At the GGA-PBEsol level, In4PbBi3 (I4/mcm, no. 140) (crystal structure from r2SCAN) (remark: without dispersion, so weakly bound layers or chains may lie too far apart) shows an a-axis ρ₀λ figure of merit in the constant-mean-free-path approximation of 17.9 ×10⁻¹⁶ Ω m², a ρλ along the c axis at constant λ of 47.9 ×10⁻¹⁶ Ω m² and a resistivity × mean free path (constant MFP, based on direction-averaged conductivity) of 22.7 ×10⁻¹⁶ Ω m².

According to PBEsol ΔSCF on r²SCAN+rVV10 geometries, a Cl atom (bonded to Mo, and to Hf of the surface) of intact adsorbed MoO2Cl2 on fluorinated m-HfO2(001) with 7.6 bridging F/nm² (adsorbate coverage of 0.95 per nm²) (remark: not checked against measurements; one of several forms of this termination; the surface is metastable, as it has a lower form; partly dissociated, with a bond stretched by over 18%) has a Cl 2p3/2 BE shift (reference: Cl attached to Mo in MoO2Cl2 vapor) of -2.14 eV.

According to r²SCAN+rVV10//rev-vdW-DF2, the reaction H2* → 2 H* on Al-terminated θ-CuAl2(001) precovered with 2.7 (Cp) per nm² (1.83 nm² cell) (remark: the same calculation in rev-vdW-DF2 missed its lab check on clean surfaces' barriers) has a forward activation barrier from the adsorbed reactant of 0.88 eV, an ETS − E(separately adsorbed products) of 1.12 eV and a TS energy vs. gas-phase reactant of 0.82 eV.

According to RPBE on rescaled rev-vdW-DF2 geometries, a single Ta-for-Sc substitution 2.6 Å under the mixed Al–Sc termination of Al3Sc(111) (remark: the same calculation in rev-vdW-DF2 missed its lab check on pure metals) has a substitution energy of Ta for Sc relative to bulk Ta and bulk Sc of 0.67 eV and a segregation energy ΔE_seg referenced to a like site 4.9 Å beneath the surface (negative values favour this site) of -0.17 eV.

At the HSE level, an O-on-C substitution in 4H-SiC (at the 2b Wyckoff position with 4 Si nearest neighbours, average distance 1.88 Å) shows a no-phonon line energy for hole trapping by the defect in charge state +1 of 2.13 eV, a Franck–Condon shift for hole capture at charge +1 of 0.53 eV, an average phonon energy ⟨ħω⟩ for hole trapping at a defect of charge +1 of 69 meV, a lower limit of the Huang-Rhys parameter for hole capture at q = +1 of 7.6, a classical hole capture barrier (q = +1) of 1.20 eV and a PL peak position for radiative hole capture by the +1 charge state of 1.60 eV.

At the RPBE//rev-vdW-DF2 level, the reaction RhCp(CO)2(g) + AlI3(g) + 1/2 H2(g) → RhAl(s) + CpH(g) + 2 CO(g) + 3/2 I2(g) (remark: this method missed its lab check, putting depositions too far uphill) shows a ZPE-uncorrected reaction energy (electronic energies only) of 2.01 eV, a Gibbs free energy change at 200 °C for gaseous reactants and products each at 1 bar of 0.73 eV, a Gibbs free energy change at 300 °C for gaseous reactants and products each at 1 bar of 0.48 eV and a Gibbs free energy change at 400 °C for gaseous reactants and products each at 1 bar of 0.23 eV.

According to r²SCAN + T-matrix and Boltzmann transport, a B-on-Zr substitution in monoclinic ZrO2 (1×10²⁰ cm⁻³ defects in the -1 charge state, B displaced on relaxation into an interstitial–vacancy-like pair, without phonon–carrier scattering) (remark: this method missed its lab check on dopants that give free carriers; the host's anharmonic force constants fit less well than usual) has a mean phonon-defect scattering rate at 1.5 THz (mass perturbation only) of 0.35 ns⁻¹, a mean phonon-defect scattering rate at 2 THz (mass perturbation only) of 1.0 ns⁻¹, a mean phonon-defect scattering rate at 3 THz (mass perturbation only) of 5.4 ns⁻¹, a mean phonon-defect scattering rate at 4 THz (mass perturbation only) of 15 ns⁻¹, a mean phonon-defect scattering rate at 6 THz (mass perturbation only) of 66 ns⁻¹ and a mean phonon-defect scattering rate at 8 THz (mass perturbation only) of 59 ns⁻¹.

At the B2GP-PLYP-D3(BJ)//ωB97X-D3(BJ) level, the dipolar dissociation (DD) channel e⁻ + CH2NH2 → H⁻ + [NH2CH]⁺ + e⁻ (gas phase) (parent molecule: aminomethyl radical) (remark: not checked against measurements) shows a thermodynamic energy threshold E_thr at 0 K of 10.72 eV.

According to binary-encounter-Bethe (BEB) theory on Hartree-Fock orbitals with an ωB97M-V threshold, gaseous CoFCl (name: chlorofluorocobalt) (remark: not checked against measurements; Hartree-Fock's electronic state may differ from DFT's) has a σ_ion (total, electron impact, 100 eV) of 7.07 Å², a σ_ion (total, electron impact, 200 eV) of 6.08 Å², a σ_ion (total, electron impact, 500 eV) of 3.91 Å² and a σ_ion (total, electron impact, 1000 eV) of 2.48 Å².

At the HSE06 + Boltzmann transport with a constant mean free path level, LiMgAuSn (F-43m, no. 216) (crystal structure from r2SCAN) (remark: the same calculation in r2SCAN missed its lab check; the lattice has imaginary phonons at 295 K in one or more functionals) shows a weak-field ordinary Hall coefficient at 295 K of 1.56 ×10⁻¹⁰ m³/C.

According to rev-vdW-DF2, the transition state for diffusion of N into the Rh(111) surface (the most weakly bound atom of an adsorbed layer of 10.6 N atoms/nm² (6 per cell), with the others left on the surface, between its most stable site up to 2.15 Å deep and that 2.15 to 4.3 Å deep) has a Δz of N from the topmost clean-surface atoms (positive outward) of -2.00 Å, a N–Rh nearest-neighbour distance of 1.78 Å, a d(N–N) to the nearest other atom of the adlayer of 4.00 Å and a Bader net atomic charge Q(N) of -0.69 e.

At the transition-state theory on optB88-vdW//r²SCAN+rVV10 level, the reaction Ru(EtCp)2 → C14H17Ru* + H* (by C-H scission; Ru(EtCp)2 = bis(ethylcyclopentadienyl)ruthenium) at a full inhibitor layer of trimethoxy(propyl)silane (bound by Si(nPr)(OMe)3 → SiC5H13O2* + CH2O* + ½ H2; 2.0 per nm²), less one molecule per cell, on bare W(110) (1.48 nm² cell, gas at 10 Pa) (remark: not checked against measurements; the reference layer relaxed to a lower form; with estimated vibrations) shows an Arrhenius activation energy at 250 °C, relative to the adsorbed state of 0.41 eV, a base-10 logarithm of the unimolecular rate constant from the adsorbed state in s⁻¹ at 250 °C of 9.1, a common logarithm of the rate coefficient for the reverse process (per second) at 250 °C of 4.8 and a log10 of the reaction probability per impingement at T = 250 °C of 0.0.

At the r²SCAN-D4//ωB97X-D3(BJ) level, the gas-phase dissociative ionization e⁻ + CoCp(PH3) → Co(PH3) + Cp⁺ + 2 e⁻ (remark: not checked against measurements; a ground state's spin is unsure) shows a thermodynamic energy threshold E_thr at 0 K of 12.14 eV.

According to HSE, a C-on-O substitution in ZnO (charge -1, spin 1/2, about C1 symmetry, nucleus: Zn with 1 C at 1.96 Å and 3 O at 1.98 to 2.03 Å, 1.96 Å from the atom with the most spin) (remark: the isotropic part lacks core polarization) has a ⁶⁷Zn Fermi contact parameter a of 73.1 MHz and a Zn-67 anisotropic HFCC A_dip (A∥ = A_iso + 2A_dip) of 7.57 MHz.

According to r²SCAN on HSE06 geometries, a vacancy of N next to a vacancy of Si in Si2N2O (Cmc21) (charge 0, spin 1/2, about C1 symmetry, nucleus: Si with 1 O at 1.63 Å and 3 N at 1.72 to 1.73 Å, 1.72 Å from the atom with the most spin, mean of 2 alike) (remark: the isotropic part lacks core polarization) has an isotropic HFCC of ²⁹Si of 32.8 MHz and an axial spin-dipolar term b of the ²⁹Si A-tensor (A∥ = a_iso + 2b) of -0.61 MHz.

According to PBEsol + Landauer transport, the asymmetric 52.2° grain boundary (3 -4 0)/(2 -11 10) (Σ75) in CsCl-type NiAl (remark: the same calculation in r2SCAN missed its lab check on pure metals' clean boundaries; may depend on the cell's size; a form of nearly equal energy has another resistance; may not be converged) has a specific resistance of 0.686 fΩ m², a mean electron reflectance with the (3 -4 0) grain as the incident side of 41.3 %, a mean electron reflectance with the (2 -11 10) grain as the incident side of 41.7 % and a ballistic Landauer conductance per unit area of 0.6049 ×10¹⁵ S/m².